First-principles data

Within DFT (r2SCAN), a substitutional ruthenium impurity at the silicon site in 3C-silicon carbide (spin-polarized, total moment 1 μB at charge state +1 and 0 μB at charge state 0) (remark: such values missed their lab check) is found to have a 0 K emission peak width (FWHM) for capture of a CBM electron by the +1 charge state of 0.33 eV.
Ti on Al's site next to interstitial H in wurtzite AlN (P63mc) (net spin 0 μB at charge +2 and 1 μB at charge +1, in a metastable form at charge +2) was studied in DFT (r2SCAN) (remark: one charge is never the lowest (negative U); the pair isn't bound at some charges; such values missed their lab check), where its 0 K emission peak width (FWHM) for capture of a CBM electron by the +2 charge state equals 0.58 eV and its PL FWHM (0 K, hole capture, initial charge +1) equals 0.56 eV.
A defect pair of a substitutional tellurium dopant and a substitutional antimony dopant in diamond cubic silicon (Fd-3m, #227) (spin-polarized, total moment 0 μB at charge state +3 and 1 μB at charge state +2) was studied in hybrid DFT (HSE06) (remark: the pair isn't bound at some charges; such values missed their lab check), where its 0 K emission peak width (FWHM) for capture of a CBM electron by the +3 charge state equals 0.10 eV.
A defect pair of interstitial hydrogen and a substitutional fluorine impurity at the oxygen site in ordered Hf<sub>0.5</sub>Zr<sub>0.5</sub>O<sub>2</sub> (Pc, #7) (O site, 1 Hf + 2 Zr neighbours at a mean 2.11 Å, net moment 1 μB at charge +1 and 0 μB at charge 0, metastable form at charge +1) was studied in DD-r²SCAN (remark: one charge is never the lowest (negative U); such values missed their lab check), where its 0 K emission peak width (FWHM) for capture of a CBM electron by the +1 charge state equals 0.63 eV.
A vacancy of Hf next to a vacancy of O in monoclinic HfO2 (P21/c) (on the O site with 3 Hf neighbours at a mean 2.08 Å, net spin 1 μB at charge -1 and 0 μB at charge -2) was studied in hybrid DFT (HSE06) (remark: one charge is never the lowest (negative U); such values missed their lab check), where its 0 K emission peak width (FWHM) for capture of a CBM electron by the -1 charge state equals 0.59 eV.
Within DFT (r2SCAN), a substitutional platinum impurity at the indium site in zinc-blende indium phosphide (spin-polarized, total moment 3 μB at charge state 0 and 2 μB at charge state -1) (remark: the spin is unsure; such values missed their lab check) is found to have a 0 K emission peak width (FWHM) for capture of a CBM electron by the 0 charge state of 0.11 eV and a PL FWHM (0 K, hole capture, initial charge -1) of 0.12 eV.
Within HISS, a substitutional osmium impurity at the tin site in rutile tin dioxide (P4<sub>2</sub>/mnm, #136) (N↑ − N↓ equivalent to 2 μB at q = +2 and 3 μB at q = +1, higher-lying local minimum at q = +2) (remark: such values missed their lab check) is found to have a 0 K emission peak width (FWHM) for capture of a CBM electron by the +2 charge state of 0.56 eV.
Within DD-r²SCAN, a defect pair of a vacancy on the gallium sublattice and a substitutional nitrogen impurity at the oxygen site in monoclinic gallium oxide (CN(Ga site) = 4 O at 1.84 Å on average, CN(O site) = 3 Ga at 1.87 Å on average, total moment 1 μ_B in the -1 charge state and 0 μ_B in the -2 charge state, using the metastable structure of the -2 charge state) (remark: one charge is never the lowest (negative U); the host also self-traps holes; such values missed their lab check) is found to have a PL FWHM (0 K, hole capture, initial charge -2) of 0.53 eV.